Computed values

Compound  Space group  Method  Volume [Å³ per atom]
Fe2Co  P-3m1  r2SCAN  11.4
orthorhombic InNa3Cs2Te4  C222  PBE  40.5
monoclinic VAgF7  P21  r2SCAN+U  15.1
triclinic H6OSiF2  P1  r2SCAN+D3  9.9
monoclinic CuCoO5P  C2/c  r2SCAN+U  10.8
monoclinic BeEuSiO4  Cc  PBE  12.2
rhombohedral ThMnI6  R3  r2SCAN+U  44.4
trigonal Mg5Cu4S7  P-3m1  r2SCAN  16.2
hexagonal V2TaB4S  P-6m2  r2SCAN  9.6
Mn3Hg13S4  C2/m  r2SCAN+rVV10  22.4
rhombohedral Au15Ba2As2  R-3m  r2SCAN  20.8
monoclinic CoNi2Se4  C2/m  r2SCAN  16.7